DFT results

amorphous Ta2O5 surface with 4.7 OH per nm², after dissociative adsorption Mo(cht)(CO)3 → Mo(cht)(CO)2* + CO, reaction Mo(cht)(CO)2* + H2 → MoH(CO)2(cht·H)* (with further changes of bonds), supercell area of 1.27 nm² by optB88-vdW//r²SCAN+rVV10 (remark: not checked against measurements; one patch of a glass that a learned potential made; other bonds change too; the slab has a lower form) -> reaction energy from the separated reactants to the adsorbed products 0.54 eV
clean W(110) surface, reaction MoOCl4 → MoOCl3* + Cl* at a full inhibitor layer of butanethiol (bound by BuSH → C4H9S* + ½ H2; 6.1 per nm²), less one molecule per cell,, supercell area of 1.48 nm² by r²SCAN+rVV10 (remark: not checked against measurements; other bonds change too; the inhibitors move aside, over an unknown barrier; the reference layer relaxed to a lower form) -> reaction energy from the separated reactants to the adsorbed products -4.60 eV
amorphous Al2O3 with 7.2×10¹⁴ OH/cm², reaction Ru(acac)2(CO)2 → Ru(acac)2(CO)* + CO (Ru(acac)2(CO)2 = bis(acetylacetonato)dicarbonylruthenium), supercell area of 2.22 nm² by rev-vdW-DF2//r²SCAN+rVV10 (remark: not checked against measurements; one patch of a glass that a learned potential made; the slab has a lower form) -> reaction energy between isolated reactants and isolated products 0.28 eV
bare Cu(111), reaction [C6H5O]* + HfCl4 → Cl* + [C6H5O]HfCl3 at a full inhibitor layer of phenol (bound by phenol → C6H5O* + ½ H2; 4.7 per nm²), 1.48 nm² cell by r²SCAN+rVV10 (remark: not checked against measurements) -> reaction energy from the separated reactants to the adsorbed products -1.13 eV, reaction energy between isolated reactants and isolated products -0.29 eV
amorphous HfO2 with 6.7×10¹⁴ OH/cm², reaction O-H* + Hf(OiPr)4 → O-Hf(OiPr)3* + iPrOH (Hf(OiPr)4 = tetraisopropoxohafnium) at a full inhibitor layer of bis(dimethylamino)dimethylsilane (bound by SiMe2(NMe2)2 + H* → SiC4H12N* + C2H7N; 1.7 per nm²), supercell area of 1.19 nm² by HSE06-D3(BJ)//r²SCAN+rVV10 (remark: not checked against measurements; a surface atom is drawn up, over an unknown barrier; one patch of a glass that a learned potential made) -> reaction energy from the separated reactants to the adsorbed products -0.43 eV, reaction energy between isolated reactants and isolated products 0.22 eV
ZnO(0001) (wurtzite, hydroxylated, bridging OH 5.6/nm²), reaction [C6H6N]* + MoO2Cl2 → Cl* + [C6H6N]MoO2Cl at a full inhibitor layer of aniline (bound by aniline + OH* → C6H6N* + H2O; 4.9 per nm²), less one molecule per cell,, supercell area of 1.44 nm² by r²SCAN+rVV10 (remark: not checked against measurements; the polar slab has an unscreened field) -> reaction energy from the separated reactants to the adsorbed products -0.62 eV, reaction energy between isolated reactants and isolated products 0.10 eV
TiN(111), with a full layer of O in the places of the next N, and H on one O in three, reaction Mo(PhEt)2 → Mo(PhEt)* + PhEt (Mo(PhEt)2 = bis(ethylbenzene)molybdenum), 1.62 nm² cell by rev-vdW-DF2//r²SCAN+rVV10 (remark: not checked against measurements) -> reaction energy between isolated reactants and isolated products 0.17 eV
a-MoO3 surface (4.1 OH nm⁻²) representing the native oxide of molybdenum, reaction Ru(tmm)(CO)3 → Ru(tmm)(CO)2* + CO (Ru(tmm)(CO)3 = tricarbonyl(trimethylenemethane)ruthenium) at a full inhibitor layer of bis(dimethylamino)dimethylsilane (bound by SiMe2(NMe2)2 + H* → SiC4H12N* + C2H7N; 2.0 per nm²), supercell area of 1.46 nm² by optB88-vdW//r²SCAN+rVV10 (remark: not checked against measurements; one patch of a glass that a learned potential made) -> reaction energy from the separated reactants to the adsorbed products 0.79 eV, reaction energy between isolated reactants and isolated products 0.93 eV
p(2×2) asymmetric-dimer structure of clean Ge(100), reaction Si2H6 → SiH3* + SiH3*, supercell area of 1.28 nm² by HSE06-D3(BJ)//r²SCAN+rVV10 (remark: not checked against measurements) -> reaction energy from the separated reactants to the adsorbed products -1.90 eV
bare TaN(100), cubic phase, distorted, reaction HfCpCl3 → C5H4Cl3Hf* + H* (by C-H scission, on the surface's metal atoms; HfCpCl3 = trichloro(cyclopentadienyl)hafnium), supercell area of 1.54 nm² by RPBE//r²SCAN+rVV10 (remark: not checked against measurements; a structure isn't fully relaxed; its electronic state is in doubt; the ideal slab's distortion is peculiar to this cell) -> reaction energy from the separated reactants to the adsorbed products -1.15 eV
amorphous Si3N4 with 4.3 NH2 and 4.3 NH per nm², reaction N-H* + Ru(EtCp)2 → N-Ru(EtCp)* + EtCpH (Ru(EtCp)2 = bis(ethylcyclopentadienyl)ruthenium) at a full inhibitor layer of (3-aminopropyl)triethoxysilane (bound by APTES → SiC9H22NO3* + H*; 1.7 per nm²), 1.16 nm² cell by rev-vdW-DF2//r²SCAN+rVV10 (remark: not checked against measurements; its edge-sharing tetrahedra may be unusually reactive; one patch of a glass that a learned potential made; the reference layer relaxed to a lower form; the slab has a lower form) -> reaction energy from the separated reactants to the adsorbed products 1.65 eV
wurtzite CoO(0001) with 5.7 bridging OH per nm² (a model of native cobalt oxide), reaction O-H* + Ru(cymene)(chd) → O-Ru(cymene)(chd·H)* (Ru(cymene)(chd) = (1,3-cyclohexadiene)(p-cymene)ruthenium), supercell area of 1.40 nm² by rev-vdW-DF2//r²SCAN+rVV10 (remark: not checked against measurements; this method nearly closes the oxide's gap) -> reaction energy from the separated reactants to the adsorbed products -0.62 eV
clean Pt(111) surface, reaction Ru(tmm)(CO)3 → Ru(tmm)(CO)2* + CO* (Ru(tmm)(CO)3 = tricarbonyl(trimethylenemethane)ruthenium) at a full inhibitor layer of pyridine (bound by pyridine → C5H4N* + ½ H2; 4.2 per nm²), less one molecule per cell,, supercell area of 1.67 nm² by optB88-vdW//r²SCAN+rVV10 (remark: not checked against measurements; the inhibitors move aside, over an unknown barrier) -> reaction energy from the separated reactants to the adsorbed products -0.82 eV
amorphous WO3 with 4.1 OH per nm² (a model of tungsten's native oxide), reaction O-H* + MoCl5 → O-MoCl4* + HCl at a full inhibitor layer of 3-hexyne (bound by hexyne + H* → C6H11*; 2.7 per nm²), less one molecule per cell,, 1.46 nm² cell by HSE06-D3(BJ)//r²SCAN+rVV10 (remark: not checked against measurements; one patch of a glass that a learned potential made) -> reaction energy between isolated reactants and isolated products 0.27 eV
O-precovered Mo(110) (θ = 0.5 ML, threefold hollows, 2×1 structure), reaction Ru(tmm)(CO)3 → RuC6H6O2* + CO* (Ru(tmm)(CO)3 = tricarbonyl(trimethylenemethane)ruthenium) at a full inhibitor layer of (dimethylamino)trimethylsilane (bound by SiMe3(NMe2) → SiC3H9* + C2H6N*; 1.1 per nm²), less one molecule per cell,, supercell area of 1.82 nm² by r²SCAN+rVV10 (remark: not checked against measurements) -> reaction energy from the separated reactants to the adsorbed products -0.86 eV
(2×1)-reconstructed Si0.5Ge0.5(100) with each dimer atom capped by one H, reaction Ge-H* + GeCl4 → Ge-Cl* + GeHCl3, supercell area of 1.22 nm² by HSE06-D3(BJ)//r²SCAN+rVV10 (remark: not checked against measurements; one random arrangement of the alloy) -> reaction energy from the separated reactants to the adsorbed products -0.72 eV, reaction energy between isolated reactants and isolated products -0.30 eV, energy of desorption of the volatile product 0.42 eV
pristine (100) surface of TiC, reaction HfCp(NMe2)3 → C11H22HfN3* + H* (by C-H scission; HfCp(NMe2)3 = (cyclopentadienyl)tris(dimethylamido)hafnium), supercell area of 1.21 nm² by optB88-vdW//r²SCAN+rVV10 (remark: not checked against measurements) -> reaction energy from the separated reactants to the adsorbed products -1.19 eV
methylated amorphous SiO2 (a model of SiOCH), with 2.8 Si-CH3 and 1.4 OH per nm², carrying the product of O-H* + CoCp2 → O-Co(C5H5)* + CpH, reaction Co(C5H5)* + H2 → CoH* + CpH, supercell area of 1.45 nm² by HSE06-D3(BJ)//r²SCAN+rVV10 (remark: not checked against measurements; one patch of a glass that a learned potential made; the precursor's own reaction is doubtful; the slab may have a lower form) -> reaction energy from the separated reactants to the adsorbed products 0.82 eV, reaction energy between isolated reactants and isolated products 1.88 eV, energy of desorption of the volatile product 1.06 eV
Ru(0001), with a quarter layer of O in hcp hollows (2×2), reaction Ru(tmm)(CO)3 → C7H5O3Ru* + H* (by C-H scission, on the surface's metal atoms; Ru(tmm)(CO)3 = tricarbonyl(trimethylenemethane)ruthenium) at a full inhibitor layer of aniline (bound by aniline → C6H6N* + ½ H2; 4.0 per nm²), 1.76 nm² cell by optB88-vdW//r²SCAN+rVV10 (remark: not checked against measurements; includes a rearrangement of the surface; the inhibitors move aside, over an unknown barrier) -> reaction energy from the separated reactants to the adsorbed products 1.33 eV
amorphous Si2N2O with 1.7 NH2, 3.4 OH and 3.4 NH per nm², reaction O-H* + Mo(PhEt)2 → O-Mo(PhEt)(PhEt·H)* (Mo(PhEt)2 = bis(ethylbenzene)molybdenum), 1.18 nm² cell by ωB97M-V//r²SCAN+rVV10 (remark: not checked against measurements; its edge-sharing tetrahedra may be unusually reactive; one patch of a glass that a learned potential made; the slab has a lower form) -> reaction energy from the separated reactants to the adsorbed products -0.19 eV
H-terminated Si(110) (one H per top-layer Si atom), reaction Ge2H6 → GeH2(GeH3)* + H* (opening one of the surface's Si-Si bonds), supercell area of 1.25 nm² by optB88-vdW//r²SCAN+rVV10 (remark: not checked against measurements; other bonds change too) -> reaction energy from the separated reactants to the adsorbed products 0.52 eV
amorphous InGaZnO4 with 6.9 OH per nm², reaction O-H* + HfCp(NMe2)3 → O-Hf(NMe2)3* + CpH (HfCp(NMe2)3 = (cyclopentadienyl)tris(dimethylamido)hafnium), 1.16 nm² cell by optB88-vdW//r²SCAN+rVV10 (remark: not checked against measurements; one patch of a glass that a learned potential made; the slab has a lower form) -> reaction energy from the separated reactants to the adsorbed products -2.50 eV, reaction energy between isolated reactants and isolated products -2.09 eV, reaction energy from the separated reactants to the separated products, with the surface annealed -2.37 eV, energy of desorption of the volatile product 0.40 eV